First-principles data

formula  space group  case  functional  remark  result  experiment
YNbO4  P2/c  started as Pc  DFT-PBEsol  -  ρ_calc 5.662 g/cm3; mean distance to the closest neighbouring atom 1.967 angstrom; unit-cell parameter a 5.090 angstrom; unit-cell edge length b 5.395 angstrom; unit-cell parameter c 5.281 angstrom; cell angle beta (conventional cell) 96.10 deg  YNbO4 (β-fergusonite, C2/c): density = 5.57 g/cm³ (calculated from cell)
Ba3Hf2Te7  I4/mmm  -  DFT-PBEsol  -  ρ_calc 6.464 g/cm3; mean distance to the closest neighbouring atom 2.973 angstrom; unit-cell parameter a 5.527 angstrom; unit-cell parameter c 27.96 angstrom; average Hf-site bond length (6 nearest neighbors) 2.802 angstrom  -
ThAs  Pm-3m  -  DFT-r2SCAN  -  ρ_calc 10.48 g/cm3; mean distance to the closest neighbouring atom 3.161 angstrom; unit-cell parameter a 3.650 angstrom; average As-site bond length (8 nearest neighbors) 3.161 angstrom  -
RuAl5  R-3c  -  DFT-PBE  -  ρ_calc 4.356 g/cm3; mean distance to the closest neighbouring atom 2.726 angstrom; unit-cell parameter a 4.760 angstrom; unit-cell parameter c 27.51 angstrom; average Ru-site bond length (12 nearest neighbors) 2.762 angstrom  -
Fe5Pt3  Im-3m  -  DFT-PBE  -  ρ_calc 12.99 g/cm3; mean distance to the closest neighbouring atom 2.618 angstrom; unit-cell parameter a 6.046 angstrom; average Pt-site bond length (8 nearest neighbors) 2.618 angstrom  -
ThCu2H2  P6/mmm  -  DFT-r2SCAN  -  ρ_calc 9.783 g/cm3; mean distance to the closest neighbouring atom 2.066 angstrom; unit-cell parameter a 4.238 angstrom; unit-cell parameter c 3.942 angstrom; average Cu-site bond length (2 nearest neighbors) 1.971 angstrom  -
K4P3Cl3  Cm  -  DFT-PBE  -  ρ_calc 1.427 g/cm3; mean distance to the closest neighbouring atom 2.711 angstrom; unit-cell parameter a 12.29 angstrom; unit-cell edge length b 8.110 angstrom; unit-cell parameter c 8.954 angstrom; cell angle beta (conventional cell) 111.9 deg  -
ReMoSe4  P2_1/m  -  PBE+D3(BJ)  -  ρ_calc 8.294 g/cm3; mean distance to the closest neighbouring atom 2.514 angstrom; unit-cell parameter a 5.890 angstrom; unit-cell edge length b 3.259 angstrom; unit-cell parameter c 12.54 angstrom; cell angle beta (conventional cell) 95.99 deg  -
Na2NiO2  Immm  -  DFT-PBE  -  ρ_calc 3.581 g/cm3; mean distance to the closest neighbouring atom 2.079 angstrom; unit-cell parameter a 2.875 angstrom; unit-cell edge length b 4.611 angstrom; unit-cell parameter c 9.561 angstrom; shortest Ni–X distance (X any atom) 1.904 angstrom  -
Pd2Co3Si10  R-3m  -  DFT-PBEsol  -  ρ_calc 5.418 g/cm3; mean distance to the closest neighbouring atom 2.315 angstrom; unit-cell parameter a 3.824 angstrom; unit-cell parameter c 48.69 angstrom; average Pd-site bond length (8 nearest neighbors) 2.472 angstrom  -
Hg2PBr  R3m  -  DFT-PBEsol  -  ρ_calc 7.269 g/cm3; mean distance to the closest neighbouring atom 2.556 angstrom; unit-cell parameter a 4.300 angstrom; unit-cell parameter c 21.92 angstrom; average Br-site bond length (4 nearest neighbors) 2.969 angstrom  -
zinc-blende FeN  F-43m  -  DFT-PBE  doubtful  ρ_calc 6.114 g/cm3; mean distance to the closest neighbouring atom 1.833 angstrom; unit-cell parameter a 4.234 angstrom; average Fe-site bond length (4 nearest neighbors) 1.833 angstrom  a = 4.307 Å (zincblende)
ordered Ga0.8Al0.2N  R-3m  -  DFT-PBEsol  -  ρ_calc 6.795 g/cm3; mean distance to the closest neighbouring atom 2.087 angstrom; unit-cell parameter a 2.961 angstrom; unit-cell parameter c 36.29 angstrom; average Ga-site bond length (6 nearest neighbors) 2.104 angstrom  -
AuAgCd6  R-3m  -  DFT-PBE  -  ρ_calc 9.789 g/cm3; mean distance to the closest neighbouring atom 2.976 angstrom; unit-cell parameter a 4.903 angstrom; unit-cell parameter c 23.94 angstrom; mean distance between the Cd site and its first-shell neighbors 3.175 angstrom  -
TaV2CN2  Amm2  -  DFT-PBE  -  ρ_calc 9.253 g/cm3; mean distance to the closest neighbouring atom 2.129 angstrom; unit-cell parameter a 2.739 angstrom; unit-cell edge length b 8.575 angstrom; unit-cell parameter c 4.933 angstrom; average V-site bond length (6 nearest neighbors) 2.122 angstrom  -
PtReS3Se  P3m1  -  PBE+D3(BJ)  -  ρ_calc 8.483 g/cm3; mean distance to the closest neighbouring atom 2.429 angstrom; unit-cell parameter a 3.278 angstrom; unit-cell parameter c 11.71 angstrom; average Pt-site bond length (6 nearest neighbors) 2.496 angstrom  -
elpasolite Na2LiAlH6  -  -1% [110] uniaxial strain  DFT-PBEsol  -  ρ_calc 1.489 g/cm3; mean distance to the closest neighbouring atom 1.921 angstrom; d_min(Al–first shell) 1.745 angstrom; longest Al–X distance (X = first-shell neighbor) 1.753 angstrom; mean strain normal to the load axis 0.177 %  unstrained Na2LiAlH6 (Fm-3m): density = 1.405 g/cm³
Y3InN4  Pmmm  -  DFT-PBEsol  -  ρ_calc 6.531 g/cm3; mean distance to the closest neighbouring atom 2.392 angstrom; unit-cell parameter a 3.413 angstrom; unit-cell edge length b 4.832 angstrom; unit-cell parameter c 6.746 angstrom; average Y-site bond length (6 nearest neighbors) 2.404 angstrom  -
InAlSe3  Cm  -  PBE+D3(BJ)  -  ρ_calc 5.254 g/cm3; mean distance to the closest neighbouring atom 2.531 angstrom; unit-cell parameter a 6.632 angstrom; unit-cell edge length b 3.836 angstrom; unit-cell parameter c 9.410 angstrom; cell angle beta (conventional cell) 90.19 deg  -
In2CS  P3m1  -  DFT (LDA)  -  ρ_calc 5.672 g/cm3; mean distance to the closest neighbouring atom 2.250 angstrom; unit-cell parameter a 3.757 angstrom; unit-cell parameter c 6.556 angstrom; mean distance between the In site and its first-shell neighbors 2.190 angstrom  -
CoMnP  P-62m  starting from the Amm2 structure  DFT-PBEsol  -  ρ_calc 7.391 g/cm3; mean distance to the closest neighbouring atom 2.245 angstrom; unit-cell parameter a 5.768 angstrom; unit-cell parameter c 3.389 angstrom; shortest Co–X distance (X any atom) 2.183 angstrom  -
Ga2B2N3As  Pmm2  -  DFT-PBE  -  ρ_calc 4.622 g/cm3; mean distance to the closest neighbouring atom 1.773 angstrom; unit-cell parameter a 2.704 angstrom; unit-cell edge length b 2.944 angstrom; unit-cell parameter c 12.55 angstrom; mean distance between the Ga site and its first-shell neighbors 1.942 angstrom  -
ordered Mg0.5Zn0.5Co2O4  F-43m  -  DFT-PBEsol  -  ρ_calc 5.719 g/cm3; mean distance to the closest neighbouring atom 1.913 angstrom; unit-cell parameter a 8.076 angstrom; average Co-site bond length (6 nearest neighbors) 1.908 angstrom  -
In3GaS4  I422  -  DFT-PBEsol  -  ρ_calc 4.886 g/cm3; mean distance to the closest neighbouring atom 2.671 angstrom; unit-cell parameter a 7.532 angstrom; unit-cell parameter c 6.500 angstrom; average S-site bond length (2 nearest neighbors) 2.489 angstrom  -